Computed values

Pb<sub>2</sub>SbBr (space group P3m1), at the lattice parameters of Pb<sub>2</sub>SbI | PET-MAD-S 1.6 (machine-learned potential) (remark: without LO-TO splitting) | highest phonon wavenumber at q = 0 (without LO–TO splitting): 125 1/cm